First-principles data

cubic perovskite SrNbO3 [Pm-3m], at a pressure of 10 GPa by optB86b-vdW → density of states within about 0.2 eV of the Fermi level 0.233 states/eV per atom
MgTaCoAu [P4mm], on the lattice of MgTaPtAu by LDA → density of states within about 0.2 eV of the Fermi level 0.778 states/eV per atom, mean Fermi velocity 3.175 10⁵ m/s
quaternary Heusler CrFeCoGe [F-43m] by TM → density of states within about 0.2 eV of the Fermi level 0.579 states/eV per atom, mean Fermi velocity 1.704 10⁵ m/s, spin polarisation near the Fermi level 96.74 %, largest spin moment on one atom 1.728 μB
Ni2In3 [P-3m1] by r2SCAN → density of states within about 0.2 eV of the Fermi level 0.315 states/eV per atom
CGeSi3 [C2/m], at a pressure of 4 GPa by r2SCAN → density of states within about 0.2 eV of the Fermi level 0.106 states/eV per atom
Sr2Pt4Si3 [I-4m2], under biaxial strain of -1% in the (100) plane by r2SCAN-L → density of states within about 0.2 eV of the Fermi level 0.603 states/eV per atom
Pb2ZnSnTe4 [P4/mmm], at a pressure of 0.5 GPa by SOGGA → density of states within about 0.2 eV of the Fermi level 0.225 states/eV per atom
Ni2CuIn2 [P-3m1] by PBEsol → density of states within about 0.2 eV of the Fermi level 0.585 states/eV per atom
VSnSe3Te [Pm] by rev-vdW-DF2 → density of states within about 0.2 eV of the Fermi level 0.573 states/eV per atom, spin polarisation near the Fermi level 12.62 %, largest spin moment on one atom 0.505 μB
In3Al2N2As3 [R3m], under biaxial strain of +2.4% in the (0001) plane by HSE06 → density of states within about 0.2 eV of the Fermi level 0.044 states/eV per atom
Zr2Nb3Cr [R-3m] by r2SCAN → density of states within about 0.2 eV of the Fermi level 1.473 states/eV per atom
Y4Co2InGa3 [Cm], +1.5% [010] uniaxial strain by TM → density of states within about 0.2 eV of the Fermi level 0.914 states/eV per atom